Calculated properties

| Crystal | Space group | Case | Functional | Remark | Result |
|---|---|---|---|---|---|
| inverse spinel magnesium gallium oxide | #74 | -2.4% uniaxial strain along [010] | GLLB-SC | doubtful | hole eff. mass (directional harmonic avg.) 1.041 m0 |
| zinc-blende InP | F-43m | +2% biaxial strain in the (001) plane | LDA | - | lowest Γ-point phonon frequency excluding acoustic modes (imaginary reported as negative) 297.8 cm⁻¹ |
| Sn5Ge5Si6 | #8 | - | PET-OMat-S (machine-learned potential) | - | Hill-averaged shear modulus G_H 34.08 GPa; polycrystalline Young's modulus (Hill) 84.42 GPa |
| NbTi2ReS8 | #156 | on the lattice of NbW2ReS8 | LDA | doubtful | maximum local spin moment 0.001 μ_B |
| Fe5ZnO8 | F-43m | - | PBE | - | lattice parameter a 8.463 Å; ρ 5.178 g/cm³; mean nearest-neighbour (NN) spacing 1.964 Å; d_min(Zn–first shell) 1.967 Å; longest center-to-vertex distance in the Zn coordination polyhedron 1.967 Å |
| Fe4Co3Ni | #229 | - | LDA | doubtful: it includes the strain energy of another functional's geometry | formation enthalpy 0.1 eV per atom |
| chromium thiobromide | - | nanosheet, -1.2% uniaxial strain in its plane, at right angles to a shortest lattice vector | r2SCAN | - | ionization potential (IP) 6.5 eV |
| Li2BaSrH6 | #123 | - | PBEsol | - | formation enthalpy -0.6 eV per atom |
| MoWO6 | #123 | +1% biaxial strain in the (001) plane | PBE | without LO-TO splitting | top zone-centre optical mode 918 cm⁻¹ |
| In2Ga2SSe3 | - | nanosheet, +0.75% biaxial strain in its plane | RPBE | - | calculated direct gap E_g,dir 1.843 eV |
| VPtSSe3 | #156 | - | HSE06 | doubtful: the run may have ended in a false, metastable or unconverged electronic or spin state | maximum local spin moment 1.304 μ_B |
| HgGeN2 | #156 | - | PBE | - | formation enthalpy 0.5 eV per atom |
| thorium orthogermanate | #88 | +0.75% biaxial strain in the (001) plane | PBEsol | - | hole eff. mass (directional harmonic avg.) 1.671 m0; E_strain 1.349 meV/atom; mean in-plane stress σ_∥ (positive = tensile) 2.265 GPa |
| alpha-SnSe | Pnma | +0.5% uniaxial strain along [100] | rev-vdW-DF2 | doubtful: the k-points may have missed a band edge, or a crossing of bands | CBM effective mass 0.21 m0 |
| NiCu | #187 | - | LAK | doubtful: it includes the strain energy of another functional's geometry | energy per atom referenced to the CuPt-type structure 15.14 meV/atom |
| Sc2InN3 | C2/m | - | HSE06 | - | calculated direct gap E_g,dir 2.944 eV |
| CaMgCd2Cl8 | P2/m | - | PBE+D3(BJ) | - | lattice parameter a 6.649 Å; unit-cell edge length b 3.847 Å; cell length c 11.88 Å; ρ 3.188 g/cm³; mean nearest-neighbour (NN) spacing 2.607 Å; interaxial angle β in the conventional cell 100.8 degrees |
| NiAs-type molybdenum mononitride | #194 | - | PET-MAD-S 1.6 (machine-learned potential) | without LO-TO splitting | top zone-centre optical mode 635 cm⁻¹ |
| Sn2SSe3 | #156 | - | PBE | - | N(E) within ~0.2 eV of E_F 0.416 states/eV per atom |
| ferroelectric lithium metatantalate | #161 | - | PBEsol | - | lowest Γ-point phonon frequency excluding acoustic modes (imaginary reported as negative) 138.1 cm⁻¹ |
| Li2IrMoO6 | #146 | - | PET-OMat-S (machine-learned potential) | - | volume 10 Å³ per atom |
| ErGa3 | Pm-3m | at 10 GPa | r2SCAN | - | N(E) within ~0.2 eV of E_F 1.851 states/eV per atom; mean Fermi speed 1.602 10⁵ m/s; spin polarization ratio near the Fermi energy -85.58 %; maximum local spin moment 2.688 μ_B |
| SnSi4C5 | #156 | - | PBE | - | volume 12 Å³ per atom |
| Ti6Fe7Cd16 | Fm-3m | - | PBE | - | volume 18 Å³ per atom |
| manganite (HMnO2) | - | - | mBJ | - | maximum local spin moment 3.591 μ_B |
| HfZr3S8 | #121 | - | PBE | - | hole eff. mass (directional harmonic avg.) 0.472 m0 |
| CoPdNi2 | I-4m2 | - | PBEsol | - | N(E) within ~0.2 eV of E_F 1.232 states/eV per atom; mean Fermi speed 2.690 10⁵ m/s; spin polarization ratio near the Fermi energy -74.20 %; maximum local spin moment 1.801 μ_B; Drude ħω_p (rms average over x, y and z) 6.101 eV; unscreened plasma energy in the basal plane 6.259 eV |
| Pb2TiSnO6 | Pmm2 | - | PBE+U | - | hole eff. mass (directional harmonic avg.) 0.630 m0 |
| Cd2Zn2Se3Te | #25 | +2.4% shear strain between [001] and [010] | Stillinger-Weber (force field) | - | E_strain 1.646 meV/atom; shear stress σ_s 0.823 GPa |
| Sc2TaNbO8 | #5 | - | LAK | doubtful: it includes the strain energy of another functional's geometry | formation enthalpy -3.4 eV per atom |
| GaAlAs2 | #156 | at 2 GPa | PBE | - | hole eff. mass (directional harmonic avg.) 0.168 m0 |
| GaBP2 | P3m1 | - | PBEsol | - | volume 16 Å³ per atom |